Simulation summary

| formula | space group | case | lab value | method | remark | E_vac − E_VBM [eV] |
|---|---|---|---|---|---|---|
| lonsdaleite Ge(11-20) | - | H-terminated 6.0 Å slab | - | LDA | - | 5.09 |
| rock-salt NaCl(001) | - | 14.0 Å thin film | NaCl (Fm-3m): ionisation energy 9 eV | r²SCAN | - | 7.05 |
| YAP (YAlO3) | - | (100) surface plane, 8.0 Å thin film | - | LDA | - | 6.57 |
| lithium silver chloride LiAgCl2 | R-3m | (11-20) surface plane, 5.6 Å thin film | - | PBE0@PBE | - | 6.91 |
| ordered Ga0.5Al0.5N(11-20) | P3m1 | 6.3 Å thin film | - | PBEsol | - | 5.91 |
| Cd2ZnS2Se(010) | Imm2 | 6.1 Å thin film | - | PBEsol | - | 5.52 |
| 2H-WTe2 | - | two-dimensional structure, 1 monolayer | - | vdW-DF-cx | - | 4.83 |
| cesium vanadium bromide CsVBr3 | P6_3/mmc | (11-20) surface plane, 7.5 Å thin film | - | PBEsol | not the ground state | 3.01 |
| Sr2Ca2SiGe | Pmn21 | (100) surface, 9.8 Å film | - | PBE | - | 2.01 |
| CaCdGeP2 | P63mc | (11-20) surface, 4.0 Å film | - | PBE | - | 4.37 |
| marcasite-type OsP2 | Pnnm | (010) surface, 14.7 Å film | - | r²SCAN | - | 5.60 |
| Mg3P2 | Pn-3m | (111) surface, 3.5 Å film | - | revPBE+D3 | - | 3.86 |
| tetragonal NaBH4(001) | P4_2/nmc | 11.6 Å thin film | - | LDA | - | 6.85 |
| BN(110) | F-43m | 10.2 Å thin film | - | WC | - | 6.54 |
| α-cristobalite SiO2(001) | P4_12_12 | 5.3 Å thin film | SiO2 (amorphous): ionisation energy 9.4 eV | vdW-DF-cx | - | 8.10 |
| ordered Zn0.5Cd0.5Te(110) | I-42d | 4.5 Å thin film | - | PBEsol | - | 5.40 |
| indium oxide In2O3 | C2/m | (100) surface plane, 17.4 Å thin film | In2O3 (Ia-3): ionisation energy 8.15 eV | PBE | - | 6.30 |
| SrAlGeH(11-20) | P3m1 | 8.5 Å thin film | - | optB88-vdW | - | 4.10 |
| ordered HfTe1.75S0.25 | - | two-dimensional structure | - | r²SCAN | - | 4.92 |
| scheelite-type ZrGeO4(001) | - | 7.9 Å thin film | - | PBE+rVV10L | - | 7.54 |
| rock-salt KF(001) | - | 5.3 Å thin film | KF (Fm-3m): ionisation energy 10.44 eV (photoelectric threshold) | PBEsol | - | 6.00 |
| Bi2InSb3Te9 | Cm | sheet, 1 layer | - | PBE+D3(BJ) | doubtful | 4.97 |
| ordered GaTe0.5S0.5 | - | two-dimensional structure | - | HSE03 | doubtful | 5.86 |
| Pb4SnSeTe4 | Imm2 | (100) surface, 4.6 Å film | - | revPBE | - | 4.30 |
| PtS2 | - | neutral S-on-Pt antisite in a sheet, 36-atom cell | - | HSE06@PBE | - | 6.03 |
| ordered Mg0.5Zn0.5O(11-20) | R3m | 6.5 Å thin film | - | PBEsol | - | 5.55 |
| HfSiC2 | P63mc | (11-20) surface, 5.0 Å film | - | HSE06@PBE | - | 4.26 |
| Ga3PAs2(100) | Imm2 | 7.9 Å thin film | - | PBEsol | - | 5.09 |
| In2GaAs3 | Imm2 | (100) surface, 4.3 Å film | - | PBE | - | 5.13 |
| KCaCO3F(11-20) | P-6m2 | 10.3 Å thin film | - | PBE | - | 5.68 |
| Sc2InN3 | Immm | (001) surface, 9.6 Å film | - | PBEsol | - | 3.80 |
| Li3AgCl3Br(100) | I4mm | 12.9 Å thin film | - | PBE | - | 5.79 |